First-principles data

overall reaction MoO2Br2(g) + 5/2 SiH4(g) -> MoSi2(s) + 1/2 SiBr4(g) + 3 H2(g) + 2 H2O(g)
functional: ωB97M(2) with measured sublimation enthalpies and rev-vdW-DF2's formation energy of the solid
remark: the same calculation in ωB97M-V missed its lab check
change in enthalpy on reaction, ΔH, at 298 K: -3.29 eV

4H-SiC, As–P defect pair (As_Si–P_C), hk configuration, C(h) and Si(k) sites, total magnetic moment 1 μ_B for q = +1 and 0 μ_B for q = 0
functional: HSE06
remark: one charge is never the lowest (negative U); the same atoms are lower as another defect; such barriers missed their lab check, and real ones can be far lower
Marcus barrier height for electron trapping at the defect with charge +1: 0.00 eV
classical thermal barrier for hole capture from the 1D configuration-coordinate model, starting charge state 0: 2.03 eV
Marcus barrier for hole capture in charge state 0: 1.34 eV

H2O2(ads) → OOH(ads) + H(ads) on MeCp-covered Rh(111) (1.9 MeCp/nm²), simulation cell of 1.57 nm² in the surface plane
functional: harmonic transition-state theory on r²SCAN+rVV10//rev-vdW-DF2
remark: the same calculation in rev-vdW-DF2 missed its lab check on clean surfaces' barriers; the slab's lower magnetic state isn't used
log10(k_f/s⁻¹) at 200 °C: 9.0
log10(k_f/s⁻¹) at 300 °C: 9.6
log10(k_f/s⁻¹) at 400 °C: 10.1

NH3/Ru(10-15) precovered with dmpd at a density of 1.2 nm⁻², 1.69 nm² cell, dmpd: 2,4-dimethylpentadienyl
functional: rev-vdW-DF2
Bader net charge Q_ads: 0.11 e
adsorption-induced work function change: -0.31 eV
largest harmonic frequency of the adsorbed species: 3434 cm-1

rutile MgF2 in P42/mnm, Br on F's site
functional: r²SCAN with HSE06 band edges
remark: an unsure finite-size correction; the carriers may be the host's own; a charge may not be stable; the host's gap may be too narrow
(3+/4+) transition level above the valence band: 0.54 eV
(3+/4+) transition level below the conduction band: 8.93 eV
(2+/3+) triple donor level above the valence band: 0.76 eV
(2+/3+) triple donor level below the conduction band: 8.71 eV

gas-phase dissociation Hf(vinyl)(NMe2)3⁻ → Hf(vinyl)(NMe2)2⁻ + NMe2
functional: ωB97M-V//ωB97X-D3(BJ)
remark: not checked against measurements; the ion is at best metastable
E_diss at 0 K: 3.73 eV

the reactant complex of the gas-phase abstraction Ta(CH3O)5 + F → Ta(CH3O)4(HCHO) + HF, doublet
functional: ωB97X-D3(BJ)
entropy change from the isolated reactants at 298 K and 1 bar: -131.9 J/(mol K)
Ta···F separation in the additional bonding contact between the reactants: 1.96 Å
Mayer bond order (MBO) of the additional Ta–F bond linking the reactants: 0.83
net charge of the first reactant fragment from Hirshfeld population analysis: 0.27 e
N_α − N_β on the first reactant fragment: 1.00

t-Hf0.5Zr0.5O2 (001) slab in vacuum (P42/nmc, 6 cation layers), 3.6 x 3.6 x 5.2 Å reference cell for hkl, interleaved Hf and Zr planes, top and bottom surfaces each with 4 H2O adsorbed per 26 Å² cell
functional: r²SCAN+rVV10
remark: not checked against measurements; it may have no barrier to the lower form; some molecules are loosely bound and turn easily; sensitive to the arrangement of H; only metastable
cation sublattice layer spacing L1–L2 (L1 at the face with the higher vacuum level E_vac): 2.586 Å
cation sublattice layer spacing L2–L3 (L1 at the face with the higher vacuum level E_vac): 2.591 Å
cation sublattice layer spacing L3–L4 (L1 at the face with the higher vacuum level E_vac): 2.590 Å
cation sublattice layer spacing L4–L5 (L1 at the face with the higher vacuum level E_vac): 2.591 Å
cation sublattice layer spacing L5–L6 (L1 at the face with the higher vacuum level E_vac): 2.584 Å

reactant complex of the gas-phase oxygen transfer Ir(hfac)(CO) + N2O → IrO(hfac)(CO) + N2, singlet; hfac: hexafluoroacetylacetonate
functional: ωB97X-D3(BJ)
length of the N–O bond that is cleaved in the reaction: 1.18 Å
Mayer bond order of the reaction's scissile N–O bond: 1.84
separation of the iridium and oxygen atoms between which the reaction forms a bond: 4.26 Å
Mayer bond order (MBO) of the Ir–O bond created during the reaction: 0.05

OH/NH-terminated β-Si3N4(0001) with 6.0 OH nm⁻² and 6.0 NH nm⁻², surface O atom (bonded to H and Si, and to Ga of the adsorbate; donating an H bond to N; level with the adsorbate-free surface's top heavy atom) beside intact adsorbed GaEt3, coverage = 0.67/nm2
functional: HSE06 ΔSCF on r²SCAN+rVV10 geometries
remark: its lab check passed, but had no case like this; the surface is metastable, as it has a lower form
O 1s core ionization energy (relative to the vacuum level of the surface with no adsorbate, calibrated using one experimental peak): 537.97 eV

one extra Ni atom in amorphous SiC:H containing 42% H, E_F halfway between the valence and conduction band edges
functional: PBEsol on r²SCAN geometries
remark: not checked against measurements; the glass is a bond-switching model
energetically favoured charge state: 0.00 e

ZrO2:Ba,Nb (6.25 and 12.5 cat%, respectively) in the monoclinic P21/c phase, zero pressure, one Zr26Nb4Ba2O64 SQS
functional: PBEsol
remark: not checked against measurements
mean optical dielectric constant: 5.50

single P-for-Se substitution in a freestanding 2H-WSe2 monolayer strained in plane to ε_xx = ε_yy = +2%
functional: rev-vdW-DF2
remark: not checked against measurements
formation energy when neutral (from black P and solid Se): 1.34 eV

amorphous In-Zn oxide (In:Zn = 2:1), nearest metal to an H on metal at interstitial H (charge -1)
functional: HSE06 ΔSCF on r²SCAN geometries
remark: not checked against measurements; a learned potential made the glass; some sites may ionize in a larger cell; some sites include a lasting rearrangement of the glass; most sites probably have a lower form
Zn 2p binding energy shift scatter (1σ, 16 sites where the selected atom is Zn): 0.28 eV

atomic oxygen adsorbed on molybdenum (321) with oxygen preadsorbed at 13.2 atoms/nm², simulation cell of 1.67 nm² in the surface plane
functional: RPBE//rev-vdW-DF2
remark: the same calculation in rev-vdW-DF2 missed its lab check on clean surfaces; the layer rearranges into a lower form than its reference
formation energy with H2O(g) and H2(g) as reference states: -1.42 eV

(V_O + H) complex near the interface of Al-doped HfO2/SiO2 on Si(001), 0.5 Å into the amorphous SiO2 from interface 2, the first interface of SiO2 with HfO2
functional: r²SCAN
remark: one site in one model; one charge is only metastable; the passivant doesn't stay bonded at the defect; the same calculation in HSE06 missed its lab check
Fermi energy relative to the Si VBM at which charge states 0 and -1 are equally stable: -0.75 eV